DFT results

At the rVV10 level, a 2D slab of As1 Co2 Te2 (space group P63/mmc) (3L) shows a work function of 4.8 eV.
According to r2SCAN+SOC, the (110) facet of Au1 Bi1 (space group Fm-3m) (thickness t = 6.2 Å) (remark: doubtful: the k-mesh, or the interpolation on it, may be too coarse) has a work function of 4.3 eV.
According to PBEsol, a thin (100)-oriented layer of Pt5 Rh1 (ca. 10 Å thick, outermost platinum exchanged for palladium) has a work function of 5.2 eV.
According to SCAN, the (010) facet of Ag2 Si1 Te3 (space group Imm2) (thickness t = 12.9 Å) has a work function of 4.8 eV.
At the r2SCAN-L level, a 2D slab of Ni3 Rh1 Se8 (space group P-3m1) (2L) shows a work function of 5.3 eV.
At the r2SCAN+SOC level, the (101) facet of Au1 Nb8 (space group I4/mmm) (thickness t = 9.5 Å) shows a work function of 3.6 eV.
According to PBEsol, the (11-20) facet of Al1 Ga1 Zn2 Zr2 (space group P-6m2) (thickness t = 6.4 Å) has a work function of 4.6 eV.
According to PBEsol, the (110) facet of Bi4 S1 Y5 (space group I4/m) (thickness t = 20.4 Å) has a work function of 3.9 eV.
According to r²SCAN, the (100) facet of Ba2 Cu3 O5 (space group Cmmm) (thickness t = 5.9 Å) has a work function of 3.5 eV.
At the LDA level, the (100) facet of Al2 Ga1 V5 (space group I4/mmm) (thickness t = 7.3 Å) shows a work function of 4.7 eV.
At the rMS-RPBEl level, the (11-20) facet of Mg8 Pt6 Sc1 (space group R-3) (thickness t = 7.7 Å) shows a work function of 3.9 eV.
At the PBEsol level, the (101) facet of Au1 In4 Ni1 (space group P4/mmm) (thickness t = 7.3 Å) shows a work function of 4.2 eV.
According to HSE06, the (110) facet of Fe1 Ta2 V1 (space group P4/mmm) (thickness t = 4.3 Å) (remark: doubtful) has a work function of 4.5 eV.
At the r²SCAN level, the (010) facet of Se4 Ti3 (space group C2/m) (thickness t = 6.9 Å) shows a work function of 4.8 eV.
According to HSEsol, the (10-10) facet of Si1 Zr2 (space group P-62m) (thickness t = 19.0 Å) has a work function of 3.6 eV.
At the r²SCAN level, the (110) surface of RuPtZnAl (space group F-43m) (8.5 Å film) shows a work function of 4.8 eV.
At the r²SCAN level, the (001) facet of Ni3 Pt4 Ta2 (space group C2/m) (thickness t = 15.1 Å) shows a work function of 4.8 eV.
At the PBEsol level, the (100) facet of Co1 Ni2 Si2 Ti1 (space group P21/m) (thickness t = 11.4 Å) shows a work function of 4.7 eV.
At the r²SCAN level, the (10-10) facet of Al3 Mn1 Sc3 Si2 (space group P-62m) (thickness t = 17.1 Å) (remark: not the ground state) shows a work function of 3.3 eV.
According to r2SCAN+SOC, the (100) facet of Hf1 Ru2 Si2 (space group I4/mmm) (thickness t = 8.1 Å) has a work function of 4.8 eV.
According to r2SCAN+rVV10, the (101) facet of Ca1 Ni5 Sc4 (space group P4/mmm) (thickness t = 12.4 Å) has a work function of 3.6 eV.
At the N12 level, the (110) surface of YRhSb (space group F-43m) (9.1 Å film) shows a work function of 3.1 eV.
At the r²SCAN level, the (001) facet of Bi2 Ni1 O6 (space group P42/mnm) (thickness t = 9.8 Å) (remark: doubtful) shows a work function of 5.4 eV.
At the r2SCAN+SOC level, the (10-10) facet of Mo3 Sb2 V3 (space group R32) (thickness t = 4.1 Å) shows a work function of 4.1 eV.